DFT results

At the DFT-r2SCAN level, a neutral Ti antisite on the Co site (Ti(Co)) (next to 8 Co, 3 Nb and 1 Ti) in Co12Nb2TaTi (#160) (48-atom cell) shows a mean outward shift of the defect site's first shell of neighbours of 0.055 Å and a largest shift of a host atom of 0.185 Å.
At the DFT-r2SCAN level, a neutral vacancy on the B sublattice (V(B)) (next to 4 P) in AlB3P3As (#6) (32-atom cell) shows a mean outward shift of the defect site's first shell of neighbours of -0.010 Å and a largest shift of a host atom of 0.452 Å.
According to DFT-r2SCAN, a neutral Au-on-In antisite (11-fold site) in BaAu4In6 (P-6m2) (33-atom cell) has a mean outward shift of the defect site's first shell of neighbours of -0.039 Å and a largest shift of a host atom of 0.132 Å.
According to DFT-r2SCAN, a neutral vacancy on the Ni sublattice (V(Ni)) in Cu3NiCo4 (#166) (32-atom cell) has a mean outward shift of the defect site's first shell of neighbours of -0.029 Å and a largest shift of a host atom of 0.037 Å.
At the DFT-r2SCAN level, a neutral Zr antisite on the Mg site (Zr(Mg)) in Pd3Zr3Mg2 (#193) (32-atom cell) shows a mean outward shift of the defect site's first shell of neighbours of 0.004 Å and a largest shift of a host atom of 0.076 Å.
According to DFT-r2SCAN, a neutral vacancy on the Zn sublattice (V(Zn)) in GaCr3Zn2Se8 (#166) (28-atom cell) (remark: not the ground state) has a mean outward shift of the defect site's first shell of neighbours of -0.024 Å and a largest shift of a host atom of 0.133 Å.
According to DFT-r2SCAN, a neutral Ru antisite on the La site (Ru(La)) in PdRuLa2 (#225) (32-atom cell) has a mean outward shift of the defect site's first shell of neighbours of -0.409 Å and a largest shift of a host atom of 0.601 Å.
According to DFT-r2SCAN, a neutral vacancy on the Au sublattice (V(Au)) (site 1 of 3) in Zn6Au6Ca (#12) (26-atom cell) has a mean outward shift of the defect site's first shell of neighbours of -0.011 Å and a largest shift of a host atom of 0.052 Å.
According to DFT-r2SCAN, a neutral Sb antisite on the In site (Sb(In)) (site 3 of 3) in Al5In3P6Sb2 (#8) (48-atom cell) has a mean outward shift of the defect site's first shell of neighbours of 0.150 Å and a largest shift of a host atom of 0.357 Å.
According to DFT-r2SCAN, a neutral Ag antisite on the Mg site (Ag(Mg)) in ZnAgMgSr (#160) (32-atom cell) has a mean outward shift of the defect site's first shell of neighbours of -0.021 Å and a largest shift of a host atom of 0.065 Å.
According to DFT-r2SCAN, a neutral Zn vacancy (8-fold site) in Pd4Zn2SnGe (P4/mmm) (32-atom cell) has a mean outward shift of the defect site's first shell of neighbours of 0.000 Å and a largest shift of a host atom of 0.056 Å.
At the DFT-r2SCAN level, a neutral vacancy on the Fe sublattice (V(Fe)) (site 3 of 4) in GaFe8Hf3 (#8) (36-atom cell) shows a mean outward shift of the defect site's first shell of neighbours of -0.060 Å and a largest shift of a host atom of 0.117 Å.
At the DFT-r2SCAN level, a neutral vacancy on the Pd sublattice (V(Pd)) (4-fold site) in In4AgPd3Ba2 (#21) (30-atom cell) shows a mean outward shift of the defect site's first shell of neighbours of 0.023 Å and a largest shift of a host atom of 0.144 Å.
According to DFT-r2SCAN, a neutral Al vacancy (site 6 of 6) in Al3NP2 (P3m1) (48-atom cell) has a mean outward shift of the defect site's first shell of neighbours of 0.212 Å and a largest shift of a host atom of 0.451 Å.
According to DFT-r2SCAN, a neutral As vacancy (site 1 of 2) in Al7P5As2 (R3m) (56-atom cell) has a mean outward shift of the defect site's first shell of neighbours of -0.227 Å and a largest shift of a host atom of 0.454 Å.
According to DFT-r2SCAN, a neutral vacancy on the In sublattice (V(In)) (next to 2 In and 10 Sn) in Sn5In3 (#47) (32-atom cell) has a mean outward shift of the defect site's first shell of neighbours of -0.164 Å and a largest shift of a host atom of 0.455 Å.
According to DFT-r2SCAN, a neutral Ga antisite on the Al site (Ga(Al)) (site 1 of 2) in Al2Ga6P3As5 (#6) (32-atom cell) has a mean outward shift of the defect site's first shell of neighbours of 0.000 Å and a largest shift of a host atom of 0.005 Å.
According to DFT-r2SCAN, a neutral Ti vacancy in Ti2C (Fd-3m) (24-atom cell) has a mean outward shift of the defect site's first shell of neighbours of 0.075 Å and a largest shift of a host atom of 0.080 Å.
According to DFT-r2SCAN, a neutral vacancy on the O sublattice (V(O)) (next to 3 Rh and 1 Zn) in Zn2Rh3MgO8 (#166) (28-atom cell) has a mean outward shift of the defect site's first shell of neighbours of -0.033 Å and a largest shift of a host atom of 0.069 Å.
According to DFT-r2SCAN, a neutral vacancy on the Na sublattice (V(Na)) (site 2 of 2) in BeNa2GeSe4 (#82) (32-atom cell) has a mean outward shift of the defect site's first shell of neighbours of -0.132 Å and a largest shift of a host atom of 0.444 Å.
At the DFT-r2SCAN level, a neutral vacancy on the P sublattice (V(P)) (site 1 of 6) in Ga3In5P6As2 (#6) (32-atom cell) shows a mean outward shift of the defect site's first shell of neighbours of -0.148 Å and a largest shift of a host atom of 0.650 Å.
At the DFT-r2SCAN level, a neutral Ag antisite on the Ga site (Ag(Ga)) in AlGaAg2Se4 (#82) (32-atom cell) shows a mean outward shift of the defect site's first shell of neighbours of 0.148 Å and a largest shift of a host atom of 0.178 Å.
According to DFT-r2SCAN, a neutral Zr antisite on the Rh site (Zr(Rh)) in RhRuZr4 (#123) (24-atom cell) has a mean outward shift of the defect site's first shell of neighbours of 0.061 Å and a largest shift of a host atom of 0.065 Å.
According to DFT-r2SCAN, a neutral Al vacancy (site 3 of 5) in Zn3GaAl12 (P4/mmm) (32-atom cell) has a mean outward shift of the defect site's first shell of neighbours of -0.052 Å and a largest shift of a host atom of 0.090 Å.
At the DFT-r2SCAN level, a neutral vacancy on the W sublattice (V(W)) in WTa5 (#65) (24-atom cell) shows a mean outward shift of the defect site's first shell of neighbours of -0.100 Å and a largest shift of a host atom of 0.134 Å.
According to DFT-r2SCAN, a neutral P antisite on the In site (P(In)) (site 1 of 2) in GaIn2P3 (#31) (24-atom cell) has a mean outward shift of the defect site's first shell of neighbours of -0.092 Å and a largest shift of a host atom of 0.367 Å.
At the DFT-r2SCAN level, a neutral vacancy on the Ru sublattice (V(Ru)) (next to 1 C and 2 N) in Ru2Mo2CN (#6) (36-atom cell) shows a mean outward shift of the defect site's first shell of neighbours of 0.057 Å and a largest shift of a host atom of 0.101 Å.
At the DFT-PBEsol level, a neutral vacancy on the O sublattice (V(O)) (site 4 of 10) in CuLi6B4O10 (#1) (42-atom cell) shows a mean outward shift of the defect site's first shell of neighbours of -0.752 Å and a largest shift of a host atom of 1.707 Å.
According to DFT-r2SCAN, a neutral vacancy on the Ti sublattice (V(Ti)) in MnTiO4 (#14) (36-atom cell) has a mean outward shift of the defect site's first shell of neighbours of 0.150 Å and a largest shift of a host atom of 0.246 Å.
At the DFT-r2SCAN level, a neutral vacancy on the Al sublattice (V(Al)) in AlZn7 (#187) (48-atom cell) shows a mean outward shift of the defect site's first shell of neighbours of -0.121 Å and a largest shift of a host atom of 0.189 Å.
At the DFT-r2SCAN level, a neutral P vacancy (4-fold site) in BaCu2P2 (P4/nmm) (30-atom cell) shows a mean outward shift of the defect site's first shell of neighbours of 0.193 Å and a largest shift of a host atom of 0.198 Å.
According to DFT-PBEsol, a neutral vacancy on the O sublattice (V(O)) in plutonium(III) oxysulfide (#164) (30-atom cell) has a mean outward shift of the defect site's first shell of neighbours of 0.100 Å and a largest shift of a host atom of 0.119 Å.